Calculated properties

compound & symmetry & system & method & remark & ΔH$_{f}$ [eV/atom] & observed \\
\hline
Ag$_{2}$ZnSnS$_{2}$Te$_{2}$ & Ama2, No. 40 & - & DFT (LDA) & doubtful: it includes the strain energy of another functional's geometry & -0.1 & - \\
VSn3S2Se6 & P3m1 & - & r2SCAN+rVV10 & - & -0.5 & - \\
Mg$_{3}$CdSn$_{2}$O$_{6}$ & P4mm, No. 99 & - & MACE-MPA-0 (machine-learned potential) & doubtful: it includes the strain energy of another functional's geometry & -1.7 & - \\
AuSi$_{4}$Sb$_{2}$ & C2/m, No. 12 & - & DFT (PBEsol) & - & 0.2 & - \\
L21 ZrPd$_{2}$In & - & - & RPA@r2SCAN & doubtful: it includes the strain energy of another functional's geometry & -0.8 & - \\
LaRu2SiP & I4mm & - & hybrid DFT (HSE06) & doubtful: it includes the strain energy of another functional's geometry & -1.2 & - \\
Co$_{2}$Ni$_{2}$CuRu$_{2}$ & Pm, No. 6 & - & SevenNet-l3i5 (machine-learned potential) & - & 0.1 & - \\
Cs$_{2}$SrF$_{4}$ & I4/mmm, No. 139 & - & r2SCAN+D4 & - & -3.5 & - \\
YCr$_{2}$Ga$_{2}$ & I4/mmm, No. 139 & - & PET-OMat-S (machine-learned potential) & - & -0.1 & - \\
RuSi$_{2}$ & P4/mmm, No. 123 & - & WC & doubtful: it includes the strain energy of another functional's geometry & -0.5 & RuSi2 (phase not stated): formation enthalpy -16 kcal/mol (298 K) \\
MgHg$_{3}$S$_{4}$ & P$\bar{4}$3m, No. 215 & - & DFT (r2SCAN) & - & -0.6 & - \\
HgCN$_{2}$ & P2$_{1}$/c, No. 14 & - & MS0 & doubtful: it includes the strain energy of another functional's geometry & 0.5 & HgCN2 (phase not stated): formation enthalpy 276 kJ/mol (298 K) \\
rock salt TiO & - & - & RPA@r2SCAN & - & -2.5 & formation enthalpy -519.7 kJ/mol, or -2.693 eV/atom (cubic, 298 K) \\
Al$_{2}$PbZrO$_{6}$ & R3, No. 146 & - & BLYP & doubtful: it includes the strain energy of another functional's geometry & -2.8 & - \\
La2Co3RuGe4 & P-4m2 & - & DFT (PBEsol) & - & -0.6 & - \\
InBiSb$_{2}$O$_{8}$ & I$\bar{4}$, No. 82 & - & DFT (PBEsol) & - & -1.4 & - \\
CsAlSe$_{2}$ & C2/c, No. 15 & - & hybrid DFT (HSE06) & doubtful: it includes the strain energy of another functional's geometry & -1.3 & - \\
Ti$_{3}$TaC$_{2}$N$_{2}$ & R$\bar{3}$m, No. 166 & - & DFT (LDA) & doubtful: it includes the strain energy of another functional's geometry & -1.7 & - \\
MgFeCl$_{6}$ & R$\bar{3}$, No. 148 & spins ferromagnetic & SOGGA & doubtful: it includes the strain energy of another functional's geometry & -1.0 & - \\
Sn$_{8}$TeSe$_{7}$ & Cm, No. 8 & - & rev-vdW-DF2 & - & -0.4 & - \\
Bi2 Cu3 K2 Rb1 & R-3m, No. 166 & - & PET-MAD-S 1.6 (machine-learned potential) & - & -0.2 & - \\
Fe$_{4}$PtPd$_{3}$ & C2/m, No. 12 & - & WC & doubtful: it includes the strain energy of another functional's geometry & -0.1 & - \\
CoNi$_{3}$Au$_{2}$Sn$_{8}$ & Pm, No. 6 & - & DFT (r2SCAN) & - & -0.1 & - \\
Ag$_{2}$ZnS$_{2}$ & P2$_{1}$/c, No. 14 & - & DFT (PBEsol) & - & -0.2 & - \\
MgMn$_{2}$C & R3m, No. 160 & - & SevenNet-0 (machine-learned potential) & - & 0.0 & - \\
AuCu$_{2}$Al & P4/mmm, No. 123 & - & hybrid DFT (HSE06) & doubtful: it includes the strain energy of another functional's geometry & -0.2 & - \\
Zr$_{2}$MnNi$_{2}$ & Immm, No. 71 & - & SCAN & doubtful: it includes the strain energy of another functional's geometry & -0.4 & - \\
Ba$_{2}$InP$_{2}$ & Cmc2$_{1}$, No. 36 & - & PET-OMat-S (machine-learned potential) & - & -0.8 & - \\
MgZn3S3Te & P3m1 & - & SCAN & doubtful: it includes the strain energy of another functional's geometry & -1.0 & - \\
Sn$_{5}$GeSe$_{6}$ & C2/m, No. 12 & - & vdW-DF-cx & doubtful: it includes the strain energy of another functional's geometry & -0.5 & - \\
Ba$_{3}$SrNi$_{2}$As$_{2}$O$_{12}$ & P$\bar{4}$m2, No. 115 & - & DFT (r2SCAN) & doubtful: a missing or small moment may come from starting with too little spin, or none & -2.0 & - \\
HgCd2SnS4 & Cmmm & - & DFT (PBEsol) & - & -0.4 & - \\